Calculated properties

We ran one-shot HSE06 on r2SCAN+rVV10 orbitals and geometries on a free-standing (100) film of 6 cation layers cut from polar orthorhombic (Pca21) HfO2 (polar axis c, with 2 NH3 taken up on each face per 25 Å² cell) (remark: this method missed its lab check; it may have no barrier to the lower form; sensitive to the arrangement of H; only metastable; the k-mesh can miss a band edge) and found that its ionisation energy (from the bulk band edge, mean of both faces) is 5.48 eV.
We ran one-shot HSE06 on r2SCAN+rVV10 orbitals and geometries on a free-standing (110) slab of tetragonal (P42/nmc) Hf₀.₅Zr₀.₅O₂ with 6 cation layers (indexed with a = 3.6 Å, b = 3.6 Å, c = 5.2 Å, Hf and Zr on alternating planes, each surface with 2 added O in peroxide form per 26 Å²) (remark: not checked against measurements; it may have no barrier to the lower form; only metastable; the k-mesh can miss a band edge) and found that its ionisation energy (mean of both faces) is 8.82 eV, its electron affinity (mean of both faces) is 4.30 eV and its calculated band gap (counting any surface states) is 4.52 eV.
When a free-standing (100) slab of antipolar orthorhombic (Pbca) ZrO₂ with 6 cation layers (Miller indices referred to a 10.1 × 5.3 × 5.1 Å cell, 2 HCl adsorbed per 27 Å² surface cell on each side) is calculated with one-shot HSE06 on r2SCAN+rVV10 orbitals and geometries (remark: not checked against measurements; sensitive to the arrangement of H; the k-mesh can miss a band edge), the ionisation energy (mean of both faces) is 8.71 eV, the electron affinity (mean of both faces) is 3.95 eV and the calculated band gap (counting any surface states) is 4.76 eV.